Calculated properties

We ran PBEsol on FrSr2F5 (I4/mmm) and found that its volume is 20 Å³ per atom. We ran HSE06 on hexagonal SrCdSn (P6_3mc) and found that its volume is 29 Å³ per atom. When orthorhombic AgAlTeSe (I2_12_12_1) is calculated with BLYP (remark: doubtful: it includes the strain energy of another functional's geometry), the formation energy is -0.6 eV per atom. When monoclinic HfSnO4 (C2/c) (biaxially strained by +0.75% in the (100) plane) is calculated with DD-r²SCANH, the computed smallest direct gap is 5.843 eV.